Calculated properties

Compound & Space group & System & Theory & Remark & Result \\
\hline
HfSSe & P1 & Sb_{Se} (site 1 of 5), 1 in 10 & rVV10 & doubtful & cell spin magnetic moment 0.222 Bohr magnetons; maximum site-projected spin moment 0.059 Bohr magnetons \\
In2GaP2As & Cm & (010) surface, 4.1 Å film & r²SCAN & - & VBM depth below vacuum 5.55 eV \\
GaInCoY2 & Cm & - & PBEsol & doubtful: the cell and its end members may not have kept one structure & Y2CoGa2–Y2CoIn2 mixing energy (C2/m endmembers as reference) 26.08 meV atom⁻¹ \\
In3AlGa4As4Sb4 & Cm & - & r²SCAN & - & GaAlAsSb–GaInAsSb mixing energy (P2/m endmembers as reference) 0.972 meV atom⁻¹ \\
Mg3Y3CuGe2 & P-62m & neutral H interstitial, 27-atom cell & r2SCAN+D3(BJ)-ATM & - & DOS near EF (about ±0.4 eV) 0.362 states/eV per atom \\
AgW6(001) slab & C2/m & 10.5 Å film & PET-OMat-S (machine-learned potential) & - & specific surface energy 3.91 J/m2 \\
AlInSc2N4 & Pmm2 & Sn_{Sc} (site 2 of 4), 25% Sn & HSE06 & - & calculated largest gap near EF 1.691 eV; calculated HOMO-LUMO gap 0.000 eV \\
NaClF2 & R-3m & - & HSE06 & - & calculated band gap 4.31 eV \\
YSc2InN4 & Imma & (110) surface, 11.5 Å film & r²SCAN & - & VBM depth below vacuum 3.88 eV \\
AlGaZn3N4 & Cc & Zn_{Ga}×, 36-atom cell & r2SCAN+rVV10 & - & cell spin magnetic moment 1 Bohr magnetons; maximum site-projected spin moment 0.304 Bohr magnetons \\
Ti8Al2C3N3 & P-3m1 & - & PET-OMat-S (machine-learned potential) & - & compression modulus 178 GPa \\
Pd5Na10S9O & Cm & close pair & CHGNet 0.3.0 (machine-learned potential) & - & pair association energy (negative favors association) -0.052 eV \\